- orthorhombic AlLaSe2 (No. 31): LDA calculated E_g 1.0 eV